Calculated properties

| formula | space group | system | method | result |
|---|---|---|---|---|
| barium titanium ruthenium oxide (Ba2TiRuO6) | Fm-3m | - | RPBE | mean atomic volume 13.4 Å^3/atom |
| TiVO4 | P21/m | -4.5% biaxial strain in the (100) plane, other dimensions held | PBE+U | largest local spin magnetic moment μ_spin 1.005 μB |